First-principles data

| formula | system | theory | remark | zero-point correction to the reaction energy to the separated products [eV] |
|---|---|---|---|---|
| Re(0001) with 3.8 Cl per nm² on its terrace | etch step *ReCl3 + *Cl → ReCl4(g) (the Re is an adatom, and takes Cl from the terrace), 1.05 nm² cell | r2SCAN+rVV10 | the open-shell product is less sure | -0.04 |